NaCaCoH6 (space group F-43m) | r²SCAN | calculated min. direct gap: 2.489 eV